harmonic transition-state theory on r²SCAN+rVV10//rev-vdW-DF2 gives the MoF5–F bond-breaking step MoF6* → MoF5* + F* on Si-terminated t-MoSi2(112) with 3.2 N(CH3)2 nm⁻² preadsorbed (slab cell with a surface area of 1.24 nm²) (remark: the same calculation in rev-vdW-DF2 missed its lab check on clean surfaces' barriers; any barrier to entering the layer is left out; the saddle is mainly another motion than the bond's breaking; may be too fast, as any rise to the separated fragments isn't counted) a log10 of the reactive sticking probability at 300 °C, assuming no blocking by the layer of 0.0.